DFT results

HSE06//r2SCAN+rVV10 run on SrO-terminated tetragonal SrTiO₃ (001), originally clean, after adsorbing 9.9 HF per square nanometre, removal of one surface atom as TiF4(g), surface unit cell of 1.21 nm² (remark: not checked against measurements; a rebuilt layer, which a real surface needn't reach; an upper bound) finished: E_rem, lowest value among the sites found, any ligands sourced from the surface = 4.78 eV